First-principles data

Formula & Symmetry & Case & Theory & Remark & Result \\
\hline
amorphous ternary oxide containing indium and gallium in a mole ratio of 1 to 5 & - & O atom (neighbours Ga at 1.83 Å (which has 4 O), Ga at 1.87 Å (4 O), Ga at 1.89 Å (4 O)), undefected host, quenched structure no. 4, broadening width 1 eV, energies corrected to reproduce the experimental peak in ZnO & r2SCAN with half a core hole & not checked against measurements; a learned potential made the glass & cross section at the 1st of 3 maxima in the O K-edge NEXAFS spectrum 1.35 Mb; peak absorption cross section at the oxygen K edge (2nd peak out of 3) 0.94 Mb; O K-edge XAS peak height (absolute cross section, 3rd of 3 peaks) 0.53 Mb \\
gaseous TaCl(NH2) & - & name: amidochlorotantalum & binary-encounter-Bethe (BEB) theory on G0W0 levels//ωB97X-D3(BJ) & not checked against measurements; a ground state's spin is unsure; spin-contaminated & k$_{ion}$ (Maxwellian electrons, k$_{BT}$ = 2 eV) 1.3e-15 m³/s; k$_{ion}$ (Maxwellian electrons, k$_{BT}$ = 3 eV) 6.6e-15 m³/s; k$_{ion}$ (Maxwellian electrons, k$_{BT}$ = 5 eV) 3e-14 m³/s; k$_{ion}$ (Maxwellian electrons, k$_{BT}$ = 10 eV) 1.2e-13 m³/s \\
α-AlF$_3$(01$\bar{1}$2) at the pentacoordinated surface site & - & ligand transfer F* + Zn(C2H5)2 → C2H5* + ZnF(C2H5), which hands C2H5 to a top Al atom (originally bonded to 5 F), simulation cell with a 1.92 nm² cross-section parallel to the surface & r2SCAN+rVV10 & - & ZPVE correction to the activation barrier from the adsorbed state -0.02 eV; zero-point correction to the apparent activation barrier, measured from the separated reactants 0.00 eV; zero-point vibrational energy correction to the adsorption energy before reaction 0.02 eV \\
the gas-phase protolysis RuCl2(CO)3 + HI → RuClI(CO)3 + HCl & - & - & CCSD(T)//ωB97X-D3(BJ) & the same calculation in ωB97M-V missed its lab check on transition metals' reaction enthalpies & H(products) − H(reactants) at 298 K -40.0 kJ mol⁻¹ \\
SiO$_2$(101) (α-cristobalite, single SiOH: 4.9 nm⁻²) & - & Co atom (in CoHO2; bonded to O, and to 2 O of the surface) of the adsorbed product of the step O-Co(C5H5)* + H2O2 → O-Co(OOH)* + CpH (earlier: CoCp2 binds at O-H and loses Cp as CpH), θ = 0.61 nm⁻² & r2SCAN ΔSCF on r2SCAN+rVV10 geometries & its lab check passed, but had no case like this; its calibration, in a metal, may not carry over; the product may have lower forms; less sure, as electrons probably drifted into a level that the hole pulls down; about the mean of a spin-split line; functionals disagree widely; less sure for a transition metal in a compound & Co 2p3/2 binding energy (referenced to the vacuum level of the adsorbate-free surface, calibrated to one measured line) 787.03 eV \\
reaction Ni(Me-amd)* + H* → Ni* + HMe-amd* on Al-terminated NiAl(100) & - & HMe-amd: N,N'-dimethylacetamidine, Me-amd: N,N'-dimethylacetamidinate & RPBE//rev-vdW-DF2 & this method puts whole depositions too far uphill & reaction energy relative to isolated adsorbed species, without coadsorbate interactions -0.10 eV \\
reaction Co(acac)3(g) + 1/2 Si2H6(g) → CoSi(s) + 9/2 C2H4(g) + 6 CO(g) + 3 H2(g) & - & acac: acetylacetonate & RPBE//rev-vdW-DF2 & this method missed its lab check, putting depositions too far uphill & electronic energy change of the reaction, ΔE 6.92 eV; ΔG at 200 °C with each gas at 1 bar -2.96 eV; ΔG at 300 °C with each gas at 1 bar -4.77 eV; ΔG at 400 °C with each gas at 1 bar -6.57 eV \\
zirconium (Zr) & P6$_3$/mmc & boron diffusing interstitially, highest TS for 2D diffusion in the (001) plane, B coordination: 6 Zr & r2SCAN & rough, from a coarse k-mesh & relaxation volume ΔV$_{rel}$ 8.1 Å3 \\
BiSbTe$_3$ & P2/m & Zn$_{\mathrm{Sb}}$ center, ordered alloy, under the most favorable growth conditions for the defect, Δμ_Zn = -1.07 eV and Δμ_Sb = -0.33 eV relative to the elemental phases & r2SCAN+rVV10 with HSE06 band edges + a hydrogenic model with r2SCAN's band mass & an unsure finite-size correction; not checked against measurements & defect formation energy ΔH$_D$,q (q = 0, E$_F$ = E$_V$) 0.75 eV \\
titanium-doped germanium (Fd-3m) with a substitutional dopant concentration of 3.4×10²⁰ cm⁻³ (0.781 at.%) & - & neutral dopants in a periodic supercell, undoped r2SCAN lattice parameters, without SOC, CBM taken at L & r2SCAN & not checked against measurements & number of delocalized host-band carriers per dopant atom 0.00 \\
theta-aluminum(III) oxide & - & Si$_{\mathrm{Al}}$ center, Al site with O coordination number 4 and average bond distance 1.77 Å, supercell moment 0 μB for charge +1, 1 μB for charge 0 & HISS & one charge is never the lowest (negative U); this method missed its lab check & (1+/0) level relative to the valence band maximum 7.11 eV; (1+/0) level's depth below the conduction band minimum 0.73 eV \\
clean GaN(10$\bar{1}$0) & - & etch step CF3I(g) → CF3 (on 1 Ga) + I (on 1 Ga), where the CF3 is held only through its F, with no bond from its C to the surface (CF3I breaking its C-I bond), computational cell spanning 0.99 nm² in the surface plane & HSE06-D3(BJ)//r2SCAN+rVV10 & not checked against measurements & activation energy from the adsorbed state 1.33 eV; transition-state energy minus the sum of the isolated reactant energies 0.25 eV; overall forward barrier (maximum energy rise between any two states in reaction order) 1.33 eV \\
hafnium disilicide (HfSi$_2$) & Cmcm & - & PBEsol + non-self-consistent spin-orbit coupling on rescaled r2SCAN geometries & not checked against measurements & bulk ballistic G/A along [1$\bar{1}$0] (T = 300 K) 0.253 ×10¹⁵ S/m² \\
ligand redistribution AlH(CH$_3$)$_2$(g) + TiCl$_4$(g) → AlH(CH$_3$)Cl(g) + Ti(CH$_3$)Cl$_3$(g) & - & - & ωB97X-D3(BJ) & - & length of the first reactant's aluminum–carbon bond undergoing reaction 1.95 angstrom; BO_Mayer(Al–C) of the reacting bond in reactant 1 1.06; Al Hirshfeld charge (first reactant) 0.55 e; length of the titanium–chlorine bond that reacts in the second reactant 2.16 angstrom; Ti–Cl Mayer bond order in the second reactant (reacting bond) 1.20; Hirshfeld charge of the titanium atom in the second reactant 0.42 e \\
the gas-phase insertion MoI4 + SiH2 → Mo(SiH2I)I3 & - & - & ωB97X-D3(BJ) & the bond is only partly broken in the product & d(Mo–I) of the broken bond in the product 2.88 angstrom; Mo-I Mayer BO (cleaved bond, product) 0.53; Mo-Si distance in the product (new bond) 2.42 angstrom; MBO(Mo–Si) for the new bond in the product 1.01; Si-I distance in the product (new bond) 2.47 angstrom; MBO(Si–I) for the new bond in the product 0.94 \\
4H-carborundum & - & O$_{\mathrm{i}}$–C$_{\mathrm{i}}$ pair, total magnetization (μB): 0 for q = 0, 1 for q = -1, metastable minimum for q = 0 & HISS & such barriers missed their lab check, and real ones can be far lower & height of the crossing point above the initial-state minimum in the configuration coordinate diagram, electron capture at q = 0 0.48 eV; ΔE$_b$ for e⁻ capture (Marcus), initial charge state 0 0.50 eV; classical activation energy for hole capture at charge -1, from the CC diagram 1.41 eV; nonradiative hole capture barrier in the Marcus approximation, charge state -1 before capture 1.06 eV \\
perovskite BaTiO$_3$ with 1 Sc substituting for Ti and 1 H interstitial per 8 formula units & - & most stable configuration found, fully relaxed, P1 symmetry, pseudocubic a ≤ b ≤ c & LDA & not checked against measurements; includes local shifts around the defects & mean polar off-centring of titanium along the a axis 0.003 angstrom; average b-axis polar displacement of titanium atoms 0.025 angstrom; average Ti polar off-centering along c 0.118 angstrom \\
bare (111)-oriented copper surface & - & P atom (bonded to O and 3 Cl) of intact adsorbed POCl3, θ = 1.14 nm⁻² & r2SCAN on r2SCAN+rVV10 geometries & at best metastable, as a reacted form is lower & Bader atomic charge q(P) in the electronic ground state 3.04 e; Bader atomic charge q(P) in the core-hole final state, hole charge counted 1.82 e; core-hole-induced increase in the adsorbate's Bader electron count (overestimates CT) 1.07 \\
cubic diamond (carbon) & - & Sn$_{\mathrm{C}}$–Mg$_{\mathrm{C}}$ pair, charge 0, atom: Sn with 6 C at 1.97 to 2.32 Å and 1 Mg at 2.26 Å, part of the defect & r2SCAN ΔSCF & such values missed their lab check, which had only other elements; one k-point can split like atoms by about 0.3 eV & Sn 3d binding energy minus that of tin substituting for carbon in charge state 0 -0.15 eV; initial-state component of the Sn 3d XPS chemical shift, referenced to tin substituting for carbon in the 0 charge state -0.20 eV; final-state component of the Sn 3d CLS (vs. Sn_C with q = 0) 0.05 eV \\
pre-reaction complex of the gas-phase ligand exchange InF$_3$ + SiH$_2$Cl$_2$ → InHF$_2$ + SiHCl$_2$F & - & multiplicity: singlet & ωB97M-V//ωB97X-D3(BJ) & not checked against measurements & enthalpy change from the free reactants at 298 K -60.7 kJ mol⁻¹ \\
reaction Al(EtCp)(CH3)2* → Al(CH3)2* + (EtCp)* on Al/Ir-terminated IrAl(110) & - & - & RPBE//rev-vdW-DF2 & an adsorbate's ring lies on the surface, and has nearly left its metal & transition-state energy relative to the adsorbed reactant 0.47 eV \\
bilayer of GaSe-type Ga2SeTe (Se-Ga-Ga-Te from the bottom) on SnSe2 in AbC BccB stacking & - & bottom-up stacking notation, uppercase anions, strained into a commensurate 1×1 cell & HSE06 on r2SCAN+rVV10 geometries & not checked against measurements & calculated energy band gap 0.58 eV \\
F-Si(110) surface with each top Si atom singly terminated & - & etch step (*Si)(*SiF)2SiF + H(g) → Si-H-Si, with the radical bridging the two atoms whose bond has parted (H• breaking the Si-Si chain bond), computational cell spanning 1.25 nm² in the surface plane & HSE06-D3(BJ)//r2SCAN+rVV10 & its k-points omit Γ, so the gap may be too wide & calculated E$_g$ of the thin slab before reaction, surface states included 2.43 eV; HOMO level of the slab before the etch step (E$_{vac}$ = 0) -7.40 eV; E$_{LUMO}$ − E$_{vac}$ of the slab before reaction -4.97 eV \\
AlF$_2$I* → AlF$_2$* + I* on the Al-terminated D0₂₃ ZrAl$_3$(110) surface & - & - & harmonic transition-state theory on optB88-vdW//rev-vdW-DF2 & the same calculation in rev-vdW-DF2 missed its lab check on barriers & log10 of the forward rate constant in s⁻¹ at 200 °C 11.8; log10 of the forward rate constant in s⁻¹ at 300 °C 11.9; log10 of the forward rate constant in s⁻¹ at 400 °C 12.1; log₁₀(k_−1/s⁻¹), reverse step, per site with θ = 1 for each reacting adsorbate, T = 300 °C 11.4; log10 of the reactive sticking probability at 300 °C 0.0 \\
surface AlH(CH$_3$)$_2$ splitting into AlH(CH$_3$) and CH$_3$, all adsorbed, on Al/Rh-terminated RhAl(110) precovered with 3.0 PF$_3$ per nm² & - & 1.01 nm² of surface per periodic cell & rev-vdW-DF2 & the layer rearranges into a higher form than its reference, and a lower one may exist & Al-C bond length in the transition state (breaking bond) 2.64 angstrom; transition-state imaginary-mode wavenumber with immobile slab atoms, sign dropped 101 cm-1; net QTAIM charge on the adsorbate in the transition state 0.28 e; ZPE(TS) − ZPE(reactant state) -0.01 eV \\
H$_3$O⁺-mediated Si–O bond hydrolysis in SiH(GeH$_3$)$_2$–OH (SiGe cluster model) in aqueous solution & - & 3 additional explicit H₂O, etchant at 1 mol L⁻¹, associative reaction path & ωB97M-V/C-PCM//B3LYP-D4 & this method missed its lab check; probably too high, as the hydronium must stay beside the bond & Gibbs energy change ΔG for forming the prereaction complex from the separated reactants at 25 °C 38.4 kJ mol⁻¹; ΔG$_{TS1}$ referenced to the separate reactants (Si–O bond making and H transfer, T = 25 °C) 52.6 kJ mol⁻¹; ΔG(separated reactants → intermediate adduct) at 25 °C 49.5 kJ mol⁻¹; free energy of the second transition state (Si–O bond breaking and hydrogen transfer) with respect to the isolated reactants at 25 °C 52.4 kJ mol⁻¹ \\
Pt(111)-(2×2)-O (θ = 1/4, fcc sites) & - & adsorbed product of the step RuCp2 → Ru(C5H5)* + C5H5*, θ = 0.94 nm⁻² & r2SCAN on r2SCAN+rVV10 geometries & the program warned about the relaxation's electronic state; the product may have lower forms & work function Φ of the adsorbate/substrate system 4.25 eV \\
Ga substituting for Si near the Si$_3$N$_4$/GaN interfaces on both polar faces & - & interface 1, GaN (0001) (Ga face)/amorphous Si$_3$N$_4$, d = 4.0 Å into the Si$_3$N$_4$, site bonded to 4 N atoms & r2SCAN & one site in one model; shallow levels aren't counted; its rebonding leaves an atom further out short of a bond & equilibrium trap charge state with the Fermi level at E$_v$ of GaN 1 e; q(E$_F$ = E$_{CBM}$), GaN -1 e \\
indium gallium zinc oxide (InGaZnO$_4$) & P2/m & O$_{\mathrm{i}}$–O$_{\mathrm{i}}$ pair, cation-ordered structure, total magnetic moment 1 μB for q = +1 and 0 μB for q = 0 & DD-r2SCAN & one charge is never the lowest (negative U); the pair isn't bound at some charges; one vibration describes it poorly; the carrier changes its orbital on the way; such barriers missed their lab check, and real ones can be far lower & height of the crossing point above the initial-state minimum in the configuration coordinate diagram, electron capture at q = +1 0.38 eV; ΔE$_b$ for e⁻ capture (Marcus), initial charge state +1 0.26 eV; nonradiative hole capture barrier in the Marcus approximation, charge state 0 before capture 0.02 eV \\
H$_2$ on Si-terminated PtSi(011) (cell axes b < a < c) pre-covered with 12.7 Pt/nm² & - & 1.58 nm² of surface per periodic cell & rev-vdW-DF2 & the surface itself rearranges; the layer rearranges into a lower form than its reference; it may split as it lands; the layer is metastable & Bader net charge Q$_{ads}$ 0.07 e; work-function difference between the surface with and without the adsorbate -0.14 eV; highest adsorbate normal-mode frequency (harmonic approximation) 2506 cm-1 \\
the reaction Co(PF3)* → Co* + PF3* on Co/Si-terminated CoSi2(110) & - & - & rev-vdW-DF2 & this method missed its lab check & transition-state energy relative to the adsorbed reactant 0.79 eV \\
zirconium(IV) silicate (ZrSiO$_4$) & I4$_1$/amd & N$_{\mathrm{i}}$ center & r2SCAN & the spin is unsure; a lower state may be missing; this charge state isn't settled & on-site magnetic moment of N in the +4 charge state, integrated over the PAW sphere 0.31 μB; on-site magnetic moment of N in the 0 charge state, integrated over the PAW sphere 0.42 μB \\